Computed values

formula & case & method & remark & result \\
\hline
H/Si(110) at a coverage of one H on every top-layer Si atom & etch step (*Si)(*SiH)2Si• + SF4(g) → (*Si)(*SiH)2SiF + SF3(g) (the dangling bond taking F from SF4), in-plane cell area of 1.25 nm² & r2SCAN+rVV10 & its k-points omit Γ, so the gap may be too wide & slab valence band maximum (VBM) including surface states, relative to vacuum, before reaction -5.07 eV; E_LUMO (slab, before reaction, vs. vacuum) -3.87 eV \\
HF/m-WO3(001) at a coverage of 1.8 HF per nm², starting from the clean surface & removal of one surface atom as WO2F2(g), cell area 1.08 nm² & rev-vdW-DF2//r2SCAN+rVV10 & not checked against measurements; an upper bound & ΔE_rem (minimum over sites found, any ligands supplied by the surface) 4.05 eV \\
(101) surface of α-cristobalite SiO2 with 4.9 Q³ silanols/nm² & band of the symmetric N-C stretch of CH3 bonded to N (2 modes per cell) at the reacting site after the step O-Mo(NMe2)3* → O-MoH(NMe2)2* + MeN=CH2 (earlier: Mo(NMe2)4 binds at O-H and loses NMe2 as HNMe2), simulation cell of 1.6 nm² & PBEsol & the product may have lower forms & ⟨d⟩ of the stretching bonds 1.455 Å \\
the second transition state in the aqueous cleavage of the Ge-Si bond of GeH2(SiH3)-SiH3 (a cluster model of SiGe) by F⁻ & 4 further explicit waters, etchant at 1 mol/L, direct path with no adduct; at this point: Ge-F breaks and H transfer & B3LYP-D4/C-PCM & - & distance between the central Ge and the leaving Si 4.272 Å; absolute value of the imaginary frequency 1124 cm-1 \\